DFT results

Al<sub>2</sub>B<sub>4</sub>PAs<sub>5</sub> in Cm, No. 8, neutral missing aluminum atom (v<sub>Al</sub>) (next to 2 As and 2 P), 36-atom simulation cell, with respect to the elemental phases; r²SCAN; formation enthalpy: 1.55 eV
CaPd6Cu6 in C2/m, neutral Pd vacancy (site 1 of 3), 26-atom cell, from the pure elements; HSE (remark: doubtful: it includes the strain energy of another functional's geometry); formation enthalpy: 1.41 eV